formula, symmetry, system, theory, remark, result
Al4Se2SiSn, #82, -, PET-OMAD-S+D3(BJ) (machine-learned potential), -, polycrystalline transverse sound velocity 2.670 km/s; ΘD (elastic) 307.4 K
CaHe2ZrF6, Fm-3m, "(110) surface, 6.0 Å film", r²SCAN, -, ionization potential (IP) 9.49 eV
RuIn2, P4/mmm, "neutral In vacancy, 24-atom cell, In-rich", PET-OMAD-S (machine-learned potential), -, formation energy 2.22 eV
Al2Au6Cu(001), #69, 12.4 Å thick film, vdW-DF2, doubtful, density of electronic states g(E) within roughly 0.2 eV on either side of the Fermi level 0.322 states/eV per atom
MnCrF5, C2/c, "Al substituting for Mn, 1 in 4", r2SCAN+rVV10, doubtful: it includes the strain energy of another functional's geometry, substitution energy -1.43 eV
HfMoN, #156, "P substitutional on N, sublattice concentration 1/9", SCAN, -, density of electronic states g(E) within roughly 0.4 eV on either side of the Fermi level 0.404 states/eV per atom
CsRbSb2Sr2, #99, -, HSE, -, atomic volume 47.3 Å³/atom
TaVN, P3m1, "neutral N interstitial, 27-atom cell", DFT-LDA, -, density of electronic states g(E) within roughly 0.4 eV on either side of the Fermi level 0.579 states/eV per atom